Simulation summary

LaPd2 (space group P6/mmm) by PBEsol+SOC -> DOS within ~0.2 eV of EF 0.626 states/eV per atom, avg. Fermi velocity vF 4.051 10⁵ m/s
Hf2AuAl3 (space group R-3m) by vdW-DF-cx -> DOS within ~0.2 eV of EF 0.701 states/eV per atom
hafnium titanium nitride HfTi3N2 (space group Amm2), +1% uniaxial deformation along [010] by SCAN -> DOS within ~0.2 eV of EF 0.445 states/eV per atom
delafossite CuScO2 (space group R-3m), under 6 GPa pressure by MS2 -> DOS within ~0.2 eV of EF 0.774 states/eV per atom
TaMoCo4 intermetallic (space group F-43m) by SCAN -> DOS within ~0.2 eV of EF 1.599 states/eV per atom
Ni2InAl (space group P4/mmm) by LDA -> DOS within ~0.2 eV of EF 0.418 states/eV per atom, avg. Fermi velocity vF 7.247 10⁵ m/s
aluminum indium arsenide AlInAs2 (space group P-3m1), under 3 GPa pressure by LDA -> DOS within ~0.2 eV of EF 0.454 states/eV per atom
cadmium telluride CdTe (space group P63/mmc), lattice parameters set to MnTe values by RPBE (remark: doubtful) -> DOS within ~0.2 eV of EF 0.179 states/eV per atom
CaZrGa2Pb2 intermetallic (space group Amm2) by PBE -> DOS within ~0.2 eV of EF 0.551 states/eV per atom
potassium silver gallium hydride K2AgGaH6 (space group Fm-3m), under 3 GPa pressure by PBEsol -> DOS within ~0.2 eV of EF 0.096 states/eV per atom
Ti3VSi3Ge (space group Pm), -1% (010) biaxial strain by PBE -> DOS within ~0.2 eV of EF 0.629 states/eV per atom
ruthenium cobalt nickel silicide RuCoNiSi6 (space group P3m1), (0001) biaxial strain, ε∥ = +3%, ε⊥ = 0 by PBEsol -> DOS within ~0.2 eV of EF 0.386 states/eV per atom, strain energy per atom 27.15 meV/atom, mean in-plane stress (negative in compression) 9.983 GPa
Zr3CN (space group R3c), -1% (10-10) biaxial strain by PBEsol -> DOS within ~0.2 eV of EF 0.768 states/eV per atom
W2IrPt (space group Pmm2) by r2SCAN -> DOS within ~0.2 eV of EF 0.450 states/eV per atom, avg. Fermi velocity vF 5.825 10⁵ m/s
Sr2RhO2S2 (space group I4/mmm) by PBEsol (remark: doubtful) -> DOS within ~0.2 eV of EF 0.725 states/eV per atom
platinum nickel silicide PtNiSi2 (space group Pmc21), +1% (010) biaxial strain by LDA -> DOS within ~0.2 eV of EF 0.232 states/eV per atom, strain energy per atom 2.376 meV/atom, mean in-plane stress (negative in compression) 2.970 GPa
manganese telluride MnTe (space group P63/mmc), +3.6% (0001) biaxial strain by TPSS (remark: doubtful) -> DOS within ~0.2 eV of EF 0.244 states/eV per atom
Al2NAs (space group P-4m2) by PBEsol -> DOS within ~0.2 eV of EF 0.249 states/eV per atom, avg. Fermi velocity vF 5.268 10⁵ m/s
WTiSSe3 (space group P3m1), -1.5% (0001) biaxial strain by PBE+D3(BJ) -> DOS within ~0.2 eV of EF 0.234 states/eV per atom, strain energy per atom 6.093 meV/atom, mean in-plane stress (negative in compression) -3.103 GPa
Ga3AlN2As2 (space group Cm), lattice parameters set to Ga3AlN2P2 values by PBE -> DOS within ~0.2 eV of EF 0.048 states/eV per atom
Co2GeSi (space group Pmn21) by PBEsol (remark: doubtful) -> DOS within ~0.2 eV of EF 0.580 states/eV per atom
titanium zirconium molybdenum carbide Ti2ZrMoC4 (space group C2/m), (001) biaxial strain, ε∥ = +2.25%, ε⊥ = 0 by PBE -> DOS within ~0.2 eV of EF 0.361 states/eV per atom
Ru2RhNiAl4 intermetallic (space group R-3m), -3% uniaxial deformation along [0001] by PBE -> DOS within ~0.2 eV of EF 0.190 states/eV per atom, strain energy per atom 12.15 meV/atom, σ (uniaxial, tension positive) -10.35 GPa
ZrZn2Al intermetallic (space group P4/mmm) by PBE -> DOS within ~0.2 eV of EF 0.327 states/eV per atom, avg. Fermi velocity vF 6.093 10⁵ m/s, Hill shear modulus 67.39 GPa, VRH-averaged elastic modulus E 164.7 GPa, elastic constant C11 174.8 GPa, elastic constant C12 65.95 GPa